DFT results

Within vdW-DF-cx, KNaLiAg3P2 (R3m) (remark: doubtful) is found to have a conduction-band effective mass of 0.31 m0. Within Stillinger-Weber (force field), Cd2HgSSe2 (Cmc2_1) is found to have a bulk modulus B0 of 57 GPa.